With r2SCAN, we obtain for orthorhombic perovskite NaZnF3 ((001)-plane biaxial strain: +1.5%) an effective mass of electrons of 0.50 m0.
With PBE+D3, we obtain for Ba3Si2 (P43212) (remark: doubtful) an effective mass of electrons of 0.96 m0.
With GLLB-SC, we obtain for SnPb2SeTe2 (No. 44) (remark: doubtful) an effective mass of electrons of 0.27 m0.
With LDA+U, we obtain for KLaZr2O6 (No. 225) an effective mass of electrons of 2.19 m0.
With PBE, we obtain for Cs4PbCTe (No. 160) an effective mass of electrons of 1.59 m0.
Calculations on In5Al3N8 (C2/m) (+1% biaxial strain in the (010) plane) with PBEsol yield an effective mass of electrons of 0.15 m0.
Calculations on Mo2SSe3 (No. 156) ((0001)-plane biaxial strain: +2%) with PBE+D3(BJ) yield an effective mass of electrons of 0.69 m0.
With PBE, we obtain for InGaAl2O6 (Cm) (-1% uniaxial strain along [100]) an effective mass of electrons of 0.30 m0.
With PBEsol, we obtain for Ge3Si3N8 (P-6) an effective mass of electrons of 0.36 m0.
Calculations on Zn2GaAl3O8 (Cm) with PBEsol yield an effective mass of electrons of 0.29 m0.
With rev-vdW-DF2, we obtain for BaCdAsF (No. 129) (uniaxial strain ε = +2% along [001]) an effective mass of electrons of 0.19 m0.
With LDA, we obtain for Ta2O5 (No. 65) ((001)-plane biaxial strain: -1.6%) (remark: doubtful) an effective mass of electrons of 0.37 m0.
With LDA, we obtain for Ge2SbGaS5 (No. 156) (remark: doubtful: the gap is so narrow that the bands may be inverted) an effective mass of electrons of 0.26 m0.
With r2SCAN, we obtain for elpasolite-type Cs2AgInF6 (+3% axial strain along [001] at fixed cross-section) an effective mass of electrons of 0.45 m0.
With PBEsol, we obtain for CdHgZn3S5 (No. 160) ((0001)-plane biaxial strain: -0.8%) an effective mass of electrons of 0.12 m0.
With PBE+D3(BJ), we obtain for KCl an effective mass of electrons of 0.45 m0. As measured, it has an electron mass of 0.922 m_e (polaron mass, low temperature, cyclotron resonance).